DFT results

NbO6Sr2Ti (P4/mmm) by PBEsol → energy of formation -3.10 eV per atom
As4DyNi2 (Fddd) by PBE → energy of formation -0.35 eV per atom
CdSe2Zn (Pmc21) by PBE → energy of formation -0.65 eV per atom
TaTe4 (tantalum tetratelluride) (P4/mcc) by vdW-DF-C09 → energy of formation -0.22 eV per atom
Bi2Mg (Cmcm) by PET-OMat-S (machine-learned potential) → energy of formation -0.03 eV per atom
Cd2SnGeAs4 (I-4) by WC → energy of formation -0.06 eV per atom
NaTl-type InNa by r2SCAN+SOC → energy of formation -0.25 eV per atom
RbFeSn3O8 (Cm) by PBE+U → energy of formation -2.02 eV per atom
Cd4HgSe5 (P3m1), P3m1 ordered phase, 20% dissimilar pairs by PBEsol → energy of formation -0.48 eV per atom
FeNi2Pt (Pmmm) by LAK (remark: not the ground state; doubtful: it includes the strain energy of another functional's geometry) → energy of formation 0.04 eV per atom
Ca4O6Pt (R-3c) by SevenNet-l3i5 (machine-learned potential) → energy of formation -2.33 eV per atom
GeMg4O8Si (P3m1) by LAK (remark: doubtful: it includes the strain energy of another functional's geometry) → energy of formation -2.81 eV per atom
HfPbSe8Ta2 (Cm) by PBE → energy of formation -0.65 eV per atom
AuCuSn (I4/mmm) by PBEsol+D3(BJ) → energy of formation -0.16 eV per atom
C8Hf5Nb3 (P4mm) by SevenNet-l3i5 (machine-learned potential) → energy of formation -0.84 eV per atom
C6NbSi5 (P3m1) by PET-OMat-S (machine-learned potential) → energy of formation -0.11 eV per atom
NSiTaZr (R3m) by PET-OMat-S (machine-learned potential) (remark: doubtful: it relaxed to a cell whose proportions differ from the given one's by over 8%) → energy of formation -0.79 eV per atom
B2NP (R3m) by r2SCAN (remark: doubtful: it includes the strain energy of another functional's geometry) → energy of formation -0.34 eV per atom
BaZnSbF (P4/nmm) by SevenNet-0 (machine-learned potential) → energy of formation -1.82 eV per atom
Ba2NbO6Ti (P4/mmm) by MS2 (remark: doubtful: it includes the strain energy of another functional's geometry) → energy of formation -3.10 eV per atom
Cl2PPbSc (P-6m2) by rVV10 → energy of formation -0.85 eV per atom
NiPtSi (F-43m) by PET-OMat-S (machine-learned potential) → energy of formation -0.18 eV per atom
TiSSe (P3m1) by optB88-vdW → energy of formation -1.41 eV per atom
zinc blende tin monosulfide by PBEsol → energy of formation -0.13 eV per atom [measured: SnS (Pnma): formation enthalpy = -100 kJ/mol (298 K)]
CsTlPb2F6 (R3) by PBEsol → energy of formation -2.25 eV per atom
Pd5SeZn (P4/mmm) by PBE (remark: doubtful: it includes the strain energy of another functional's geometry) → energy of formation -0.29 eV per atom
TiPdSi2 (Pmc21) by PBEsol → energy of formation -0.56 eV per atom
Ag3Pt (Cmmm) by PET-OMat-S (machine-learned potential) → energy of formation 0.00 eV per atom
α-bismuth triborate (C2) by SevenNet-l3i5 (machine-learned potential) (remark: doubtful: it relaxed to a cell whose proportions differ from the given one's by over 8%) → energy of formation -2.16 eV per atom
Al4FeHgO8 (F-43m) by PBE (remark: doubtful: it includes the strain energy of another functional's geometry) → energy of formation -2.41 eV per atom
AlInLuO6Sc (R3) by LDA (remark: doubtful: it includes the strain energy of another functional's geometry) → energy of formation -3.19 eV per atom
β-quartz silica by PBEsol → energy of formation -2.76 eV per atom [measured: SiO2 (phase not stated): formation enthalpy = -910.9 kJ/mol (298.15 K, solid)]